Computed values

HISS gives V_In near the interface of Al₂O₃ with cation-terminated In₀.₅Ga₀.₅As(001) (6.4 Å into the In0.5Ga0.5As from interface 2, the lower cation-terminated (001) face of In0.5Ga0.5As against Al2O3, at a site bonded to 4 As) (remark: one site in one model; one charge is only metastable; the same calculation in HSE06 missed its lab check) a (-2/-3) charge transition level above the VBM of In₀.₅Ga₀.₅As of 0.92 eV.
HISS predicts that a V_As–F complex near the pseudomorphic In₀.₅Ga₀.₅As/InP(001) interface (distance from interface 1 into the In₀.₅Ga₀.₅As: 0.8 Å) (remark: one site in one model; a metastable level in HSE06; its depth differs with its charge; the same calculation in HSE06 missed its lab check) has a (+1/0) charge transition level above the VBM of In₀.₅Ga₀.₅As of 0.05 eV.